DFT results

rev-vdW-DF2 predicts that the ring-opening step cyclo[C(O)CCCHCHCH]* -> CCCHCHCHCO* on the Ir(100) surface has a r‡(C–C), breaking bond of 2.01 angstrom, a magnitude of the imaginary vibrational wavenumber at the saddle point, slab kept rigid of 347 cm-1, a net QTAIM charge on the adsorbate in the transition state of -0.73 e and a zero-point vibrational energy correction to the forward reaction barrier of -0.06 eV.